Calculated properties

SrAu2AgAl2, film with its surfaces parallel to the (11-20) planes, thickness of about 9 Å, with substitution of the outermost Ag by Li
functional: r2SCAN meta-GGA
remark: doubtful
density of states within about 0.2 eV of the Fermi level: 0.548 states/eV per atom

MnAlSi(110) surface (I4mm), slab thickness = 10.6 Å
functional: PBEsol+DMFT
largest lasting moment of a d shell in the paramagnet: 2.333 μB
largest instantaneous moment of a d shell: 2.839 μB

ZnAlAsS (R3m), (11-20) surface, 3.9 Å film
functional: HSE06 hybrid DFT
ionization energy: 6.39 eV

Sr3CaIrO6 (R-3c)
functional: r2SCAN+D3(BJ)
largest spin moment on one atom: 0.518 μB

Ba2ZnO3 (C2/c), Na_Ba defect (site 2 of 2), 1 out of 8
functional: r2SCAN-L
computed widest gap near the Fermi level: 3.001 eV
computed gap between filled and empty levels: 0.000 eV

Ca3MgIn4 (P4/mmm), (110) surface, 5.3 Å film
functional: r2SCAN meta-GGA
remark: doubtful: the cells may differ in a second way, such as a distortion that only some of them made, so their differences needn't come from the stated change
distance between the film's outermost nuclei: 3.503 Å

Sc6Sn2N (Fm-3m), Sn_i[0] defect, 36-atom supercell
functional: DFT (PBEsol)
density of states within about 0.4 eV of the Fermi level: 0.996 states/eV per atom

CaNiRuGe2 (I-4m2)
functional: r2SCAN+rVV10
formation energy: -0.57 eV per atom

HfZr3Sn2N2 (P3m1), Na_Zr defect (site 1 of 3), 1 out of 12
functional: MS0
remark: doubtful: it includes the strain energy of another functional's geometry
substitution energy: 1.63 eV

Cr2Co (I4/mmm), Al_Co defect, 1 out of 9
functional: DFT (PBEsol)
substitution energy: 0.05 eV

Ta2WMoC4 (P3m1), (11-20) surface, 4.4 Å film
functional: HSE06 hybrid DFT
remark: doubtful: it includes the strain energy of another functional's geometry
surface energy: 3.38 J/m²

CoNi2Cu3Al6 (Cmmm), Au_Ni defect, 1 out of 4
functional: HSE12s
remark: doubtful
net spin moment of the cell: 2.42 μB
largest spin moment on one atom: 1.658 μB

Ca2ZrPt3Ge4 (P-4m2)
functional: DFT (PBEsol)
bulk modulus: 112 GPa

BaPt2As (I-42d)
functional: r2SCAN meta-GGA
lattice constant a: 5.231 Å
lattice constant c: 16.17 Å
density: 9.045 g/cm³
mean distance to the nearest neighbour: 2.678 Å
shortest distance between two atoms: 2.409 Å

MnHfAs2O8 (I-4m2), neutral Mn-on-As antisite (site 2 of 2), 36-atom cell, from the pure elements
functional: HSE06 hybrid DFT
remark: not the ground state; doubtful: it includes the strain energy of another functional's geometry
formation energy: 1.09 eV

Mn2FePt2Ni7 (Cmmm)
functional: HSE06 hybrid DFT
density of states within about 0.4 eV of the Fermi level: 0.256 states/eV per atom
spin polarisation near the Fermi level: -11.81 %
largest spin moment on one atom: 4.032 μB